Computed values

- TiTaC2 (space group R-3m): PET-OMAD-S (machine-learned potential) (remark: without LO-TO splitting) highest Γ-point phonon frequency 713 cm⁻¹
- W2Mo2S5Se3, sheet: MS2 (remark: doubtful) hole effective mass (harmonic mean over directions) 0.510 m₀
- IrPt2NiSi4 (space group Pm): MACE-MPA-0 (machine-learned potential) (remark: without LO-TO splitting) highest Γ-point phonon frequency 410 cm⁻¹
- Ge2PbSeTe2 (space group P3m1): LDA (remark: doubtful) hole effective mass (harmonic mean over directions) 0.086 m₀